Computed values

Within PBE0-D3(BJ)/SMD//B3LYP-D4, the aqueous cleavage of the Si-N bond of Si(NH2)2(OH)-NHSiH3 (a cluster model of silicon nitride) by water (helped by H3PO4) (3 further explicit waters, etchant at 1 mol/L, associative path) (remark: this method missed its lab check; the vibrations don't confirm a saddle) is found to have a ΔG_TS1 relative to the sum of the isolated reactants (Si–O bond making, T = 25 °C) of 9.5 kJ mol⁻¹.